formula  space group  case  functional  work function φ [eV]
tetragonal Al3 Fe2 Mn1  #123  (101) slab, 8.1 Å thick film  PBEsol  4.2